Computed values

vdW-DF2 gives orthorhombic GaIn<sub>2</sub>As<sub>3</sub> in Imm2 a lowest optical-branch frequency at the BZ center (negative for an imaginary mode) of 48.93 1/cm.